DFT results

With r²SCAN, we obtain for Mg2Ni3P [R-3m] an out-of-plane (c-axis) ρλ product of 6.008 10⁻¹⁶ Ω m².